Computed values

compound, method, remark, result
amorphous 65.2HfO₂-8.7Al₂O₃-17.4ZrO₂-8.7SiO₂ (mol%), r²SCAN+rVV10, a learned potential made the glass; this method failed its lab check; its conductivities tend to be low, harmonic (Allen-Feldman) thermal conductivity at 600 K 1.01 W/(m K)
amorphous Si57Mg43 oxynitride with 56% N, r²SCAN+rVV10, a learned potential made the glass, volumetric mass density 2.855 g/cc; Young's modulus (Y) 154.905 GPa; average cation coordination 4.268; bond length averaged over all bonds 1.885 Å; energy of formation ΔE_f -1.903 eV atom⁻¹
amorphous 65.4SnO₂-23.5Ga₂O₃-11.1ZnO (mol%), r²SCAN+rVV10, a learned potential made the glass; this method failed its lab check; its conductivities tend to be low, harmonic (Allen-Feldman) thermal conductivity at 600 K 0.979 W/(m K)
amorphous Fe76B14Nb10, DFT (r2SCAN), a learned potential made the glass, volumetric mass density 7.599 g/cc; mean coordination number ⟨r⟩ 12.275; bond length averaged over all bonds 2.549 Å; energy of formation ΔE_f 0.065 eV atom⁻¹
amorphous Sb₁₈Ge₅S₅₈Te₁₉, r²SCAN+rVV10, a learned potential made the glass, "c_v (harmonic, 100 K) 0.229 J/(g K); c_v (harmonic, 150 K) 0.280 J/(g K); c_v (harmonic, 200 K) 0.309 J/(g K); c_v (harmonic, 250 K) 0.326 J/(g K); c_v (harmonic, 300 K) 0.337 J/(g K); c_v (harmonic, 400 K) 0.348 J/(g K)"
amorphous 47.3TiO₂-21.2Y₂O₃-31.5ZrO₂ (mol%), r²SCAN+rVV10, a learned potential made the glass, "c_v (harmonic, 500 K) 0.613 J/(g K); c_v (harmonic, 600 K) 0.634 J/(g K)"
amorphous 68.1Al₂O₃-27.6HfO₂-4.3Ta₂O₅ (mol%), r²SCAN+rVV10, a learned potential made the glass, "c_v (harmonic, 100 K) 0.160 J/(g K); c_v (harmonic, 150 K) 0.273 J/(g K); c_v (harmonic, 200 K) 0.371 J/(g K); c_v (harmonic, 250 K) 0.452 J/(g K); c_v (harmonic, 300 K) 0.515 J/(g K); c_v (harmonic, 400 K) 0.600 J/(g K)"
amorphous Ge₂₅As₂₄Te₅₁, r²SCAN+rVV10, a learned potential made the glass; this method failed its lab check; its conductivities tend to be low, harmonic (Allen-Feldman) thermal conductivity at 600 K 0.135 W/(m K)